First-principles data

Crystal, System, Method, Remark, Result
underdense amorphous InGaZnO4 of density 4.75 g/cm³, "O atom (bonded to 2 Ga and 1 Zn; 2.86 Å from the defect) at an O vacancy holding one H (charge -1; as H on metal; the missing O was bonded to 1 In, 1 Ga and 1 Zn; nearest metals In at 2.0 Å, Zn at 2.0 Å, Ga at 2.0 Å, Ga at 3.0 Å and Zn at 3.7 Å)", r2SCAN, "such values missed their lab check; a learned potential made the glass; it may ionize in a larger cell; metals trap two of the electrons, and in HSE06 such forms are almost never as stable as charge +1", ¹⁷O quadrupolar coupling constant C_Q 4.76 MHz; ηQ 0.10
low-cristobalite SiO2 (101) facet terminated by single silanols at 4.9/nm², "C atom (in a molecule with no bond to the surface; bonded to 3 H and N; one of 8 alike) of intact adsorbed Sn(NMe2)4, adsorbed at an areal density of 0.61/nm²", HSE06 ΔSCF on r2SCAN+rVV10 geometries, not checked against measurements, "C 1s XPS peak shift in binding energy, referenced to the C site bonded to 3 H and N in the gas-phase TDMASn precursor 0.73 eV"